Within DD-PBE0 on HSE06 geometries, a Pd(Si) center in 4H-SiC (No. 186) (4H polytype, charge -2, spin 1, on the hexagonal site of Si, about C3v symmetry, nucleus: C with 4 Si at 1.87 to 1.90 Å, 4.77 Å from the atom with the most spin, mean of 6 alike) (remark: the ground state is unsure) is found to have an A_iso(¹³C) of 8.65 MHz, a b(¹³C) (where A∥ = a + 2b) of 1.51 MHz and an atomic spin population (Voronoi partitioning) of 0.027 electrons. Fe on C's site in C (Fd-3m) (charge +1, spin 1/2, about D2d symmetry, nucleus: C with 4 C at 1.51 to 1.55 Å, 2.54 Å from the atom with the most spin, mean of 4 alike) was studied in r2SCAN on HSE06 geometries (remark: in a test radical the isotropic part was over 25% off the all-electron value), where its A_iso(¹³C) equals 21.9 MHz and its b(¹³C) (where A∥ = a + 2b) equals 3.08 MHz.